DFT results

At the r²SCAN level, MnNiCu2 (space group I-4m2) shows a mean atomic volume of 11.8 A^3/atom.
According to r²SCAN, Co3Zn5 (space group Cmmm) has an unscreened free-electron (Drude) plasma energy of 6.25 eV, a smallest principal Drude plasma energy ħω_p of 6.08 eV, a lowest plasmon energy of 14.15 eV, a fraction of incident sunlight absorbed by an opaque specimen of 39 %, a visible light transmittance of a 10 nm film of 30 % and a bandwidth of hyperbolic dispersion of 0.00 eV.